Simulation summary

1. Zn2CdMgO4 in I-42m: DFT-PBE (remark: doubtful: it includes the strain energy of another functional's geometry) ΔH_mix relative to CdZnO2 (P-4m2) and MgZnO2 (P-4m2) 0.945 meV atom⁻¹
2. Zn3Cd2MgO6 in C2: AM05 (remark: doubtful: it includes the strain energy of another functional's geometry) ΔH_mix relative to CdZnO2 (P-4m2) and MgZnO2 (P-4m2) 4.887 meV atom⁻¹